{"compound": "HfTaMoO6", "space_group": "P4_2nm", "method": "r2SCAN+U+rVV10", "net magnetization [Bohr magnetons per atom]": 0.0}
{"compound": "MnSiO3", "space_group": "P2_1/c", "method": "r2SCAN+U", "net magnetization [Bohr magnetons per atom]": 0.0}
{"compound": "LiBa24N8F23", "space_group": "Cm", "method": "r2SCANh", "net magnetization [Bohr magnetons per atom]": 0.0}
{"compound": "Zn9B2N8", "space_group": "P2_13", "method": "r²SCAN", "net magnetization [Bohr magnetons per atom]": 0.0}